Simulation summary

As3Cu4SbSr4 [I4mm]
functional: SevenNet-l3i5 (machine-learned potential)
bulk modulus: 37 GPa

(11-20) BaIn2Ir surface [R3m], 7.0 Å thick film
functional: DFT-LDA
density of states within about 0.2 eV of the Fermi level: 0.420 states/eV per atom

(100) MnSe4SiTl2 surface [I-42m], 11.9 Å thick film
functional: HSE06 hybrid DFT
remark: not the ground state
theoretical band gap: 1.09 eV

Ti6C2NO3 [C2/m], neutral C vacancy, 36-atom cell
functional: r2SCAN meta-GGA
density of states within about 0.4 eV of the Fermi level: 0.462 states/eV per atom

PdPtS3Se [Cm]
functional: SevenNet-l3i5 (machine-learned potential)
remark: doubtful: it includes the strain energy of another functional's geometry
energy of formation: -0.28 eV/atom

spinel Cu2GeO4 [I41/amd], Mo substitutional on Cu (Mo_Cu), 1 out of 8
functional: LDA+U
remark: doubtful: the moment doesn't fit the electron count, so bands are partly filled on this k-mesh
net spin moment of the cell: 2.03 μB
largest spin moment on one atom: 1.735 μB

(001) O4VW surface [P-421m], 11.1 Å thick film
functional: r2SCAN meta-GGA
remark: doubtful
largest spin moment on one atom: 1.609 μB

filled skutterudite LaRu4As12 [Im-3], Pt substituting for Ru, 1 in 8
functional: r2SCAN+SOC
remark: doubtful: it includes the strain energy of another functional's geometry
substitution energy: -1.02 eV

SrTaNO2 [I4cm], La substituting for Sr, 1 in 8
functional: r2SCAN+D3(BJ)-ATM
substitution energy: -0.35 eV

BeZnSn2As4 [I-42m], (100) surface, 11.5 Å film
functional: r2SCAN meta-GGA
surface energy: 0.95 J/m2

CaPtSi [P213], Ga substitutional on Si (Ga_Si), 1 out of 16
functional: r2SCAN meta-GGA
density of states within about 0.4 eV of the Fermi level: 0.273 states/eV per atom

F6LiRu [P312], neutral interstitial F (F_i), supercell size: 24 atoms
functional: HSE06 hybrid DFT
theoretical widest gap near the Fermi level: 2.599 eV
theoretical gap between filled and empty levels: 2.599 eV
net spin moment of the cell: 8 μB
largest spin moment on one atom: 2.274 μB

AlF6In2 [C2/m]
functional: r2SCAN meta-GGA
energy of formation: -2.95 eV/atom

(100) CuPtSc surface [I4mm], 6.7 Å thick film
functional: MVS
work function: 3.56 eV

AuHgRbS2 [P-1], Se substitutional on S (Se_S), 1 out of 12
functional: HSE06 hybrid DFT
theoretical widest gap near the Fermi level: 2.341 eV
theoretical gap between filled and empty levels: 2.341 eV

Cd2GeHg2Se8Si [C2]
functional: GGA-PBEsol
energy of formation: -0.37 eV/atom

KH8N3 [C2221], P substituting for N (3-fold site), 8.33% P
functional: B1WC
theoretical widest gap near the Fermi level: 3.386 eV
theoretical gap between filled and empty levels: 3.386 eV

(100) CaGa3Rh surface [I4mm], 6.3 Å thick film
functional: optB88-vdW
work function: 3.97 eV

AlCaF6In [P312], La substitutional on Ca (La_Ca), 1 out of 6
functional: SevenNet-l3i5 (machine-learned potential)
substitution energy: -0.44 eV

LiRbSTeZn [C2221]
functional: HSE06 hybrid DFT
mean distance from S to its 4 nearest neighbours: 2.401 Å

BiFeO4 [I41md], neutral Bi antisite on the Fe site (Bi_Fe), supercell size: 36 atoms
functional: r2SCAN+rVV10
remark: doubtful: the cells may be in different spin or electronic states, so their differences needn't come from the stated change
density of states within about 0.4 eV of the Fermi level: 0.183 states/eV per atom
spin polarisation near the Fermi level: -9.40 %
net spin moment of the cell: 15.89 μB
largest spin moment on one atom: 3.817 μB

CaMgLaAg [P4mm], (110) surface, 5.3 Å film
functional: r2SCAN meta-GGA
surface energy: 0.73 J/m2

Fe3Ni [R-3m]
functional: PBEsol+DMFT
largest lasting moment of a d shell in the paramagnet: 2.048 μB
largest instantaneous moment of a d shell: 2.488 μB

RuAl2 [I4/mmm], Be substituting for Al, 1 in 18
functional: r2SCAN+rVV10
substitution energy: 0.88 eV